DFT results

| Formula | Case | Method | Remark | Si-I distance in the transition state (breaking bond) [Å] | Magnitude of the transition state's imaginary frequency (rigid slab) [cm-1] | Net Bader charge on the adsorbate in the transition state [e] | Zero-point correction to the forward barrier [eV] |
|---|---|---|---|---|---|---|---|
| SiH2I2(a) → SiH2I(a) + I(a) on Si-terminated Mo3Si(110) predosed to a coverage of 8.9 Cl atoms/nm² | slab cell with a surface area of 1.35 nm² | rev-vdW-DF2 | the layer rearranges into a higher form than its reference, and a lower one may exist | 2.82 | 112 | 0.10 | -0.03 |
| the reaction SiICH3* → SiCH3* + I* on Si-terminated ZrSi2(021) (axes c < a < b) | - | rev-vdW-DF2 | - | 2.91 | 45 | -0.36 | -0.01 |
| surface reaction SiBrI2(a) → SiBrI(a) + I(a) on the Si termination of HfSi(210) (unit cell axes b < c < a) | - | rev-vdW-DF2 | - | 3.25 | 61 | -0.83 | -0.01 |